DFT results

amorphous InGaZnO4, Zn atom (bonded to 4 O at 1.91 to 2.03 Å), defect-free, quenched sample 3 / HSE06 on r2SCAN geometries (remark: such values missed their lab check; a learned potential made the glass) / C_Q(⁶⁷Zn) 17.4 MHz